DFT results

compound	case	functional	remark	E_def(surface) [eV]	E(adsorbate in adsorbed geometry) − E(relaxed free adsorbate) [eV]	interaction energy of the deformed adsorbate and surface [eV]	nonlocal correlation contribution to the adsorption energy (dispersion) [eV]
pentakis(dimethylamino)tantalum(V) adsorbed on clean aluminum(111)	0.91 intact molecules per nm²	r2SCAN+rVV10	-	0.00	0.02	-0.80	-0.61
SiMe3(NHSiMe3) adsorbed on fluorinated anatase TiO2(101), with 5.2 terminal F and 5.2 bridging F per nm²	0.86 intact molecules per nm²	r2SCAN+rVV10	the gap nearly closes, so it's sensitive to the cell and method	0.07	0.03	-0.78	-0.45
RuCp2 adsorbed on GaN(0001), with H on three in four of the top Ga atoms	0.95 intact molecules per nm²	r2SCAN+rVV10	the slab has an unscreened polarization field; a bond of the surface opens	0.44	0.33	-1.67	-0.54
InMe3 adsorbed on TiN(111), with a full layer of F in the places of the next N	coverage 1.08 per nm², intact	r2SCAN+rVV10	an idealized termination	0.02	0.01	-0.56	-0.37